Compound  Space group  System  Theory  Result
Nb2WCo4Ag  Pmmm  -1.5% strain applied along the [100] axis  DFT (r2SCAN)  lattice constant a 3.672 Å; lattice constant b 3.844 Å; lattice constant c 7.566 Å; density 11.09 g/cm³; mean distance to the nearest neighbour 2.558 Å; shortest distance from Co to its first shell of neighbours 2.500 Å
MnAu4Mg3  I4/mmm  -  DFT-PBEsol  lattice constant a 4.559 Å; lattice constant c 12.90 Å; density 11.34 g/cm³; mean distance to the nearest neighbour 2.775 Å
KNaLiNiO2  I-4m2  -  DFT-PBEsol  lattice constant a 4.382 Å; lattice constant c 9.109 Å; density 3.033 g/cm³; mean distance to the nearest neighbour 2.093 Å
Zr3NbTi2Ge4  Amm2  biaxial ε∥ = -1.6%, (100) plane  DFT (r2SCAN)  lattice constant a 3.784 Å; lattice constant b 9.674 Å; lattice constant c 9.608 Å; density 7.109 g/cm³; mean distance to the nearest neighbour 2.618 Å; shortest distance from Nb to its first shell of neighbours 2.645 Å